DFT results

We ran r2SCAN+rVV10 on rhombohedral SbAs₃ [R3m] and found that its shortest As–As distance is 2.57 Å and its shortest Sb–As distance is 2.68 Å.
When Li2AgIn [F-43m] is calculated with DFT (r2SCAN), the shortest Li–Ag distance is 2.83 Å, the shortest Li–In distance is 2.83 Å and the shortest Li–Li distance is 2.83 Å.
When orthorhombic vanadium-gallium [Cmcm] is calculated with DFT (r2SCAN), the average imaginary part of the interband relative permittivity (800–2500 nm) is 46.
We ran hybrid DFT (HSE06) on rhombohedral Li₄RhH₆ [R3̄c] and found that its computed energy band gap is 0.00 eV.